First-principles data

Within DFT-r2SCAN, Si_Sn in Zn2SnO4 [P4122, No. 91] (remark: this charge state isn't settled) is found to have a Si–O nearest-neighbour bond length for charge +2 of 1.74 Å, an off-center distance of the Si dopant, charge state +2 of 0.30 Å, a Si–O nearest-neighbour bond length for charge +1 of 1.80 Å and an off-center distance of the Si dopant, charge state +1 of 0.12 Å.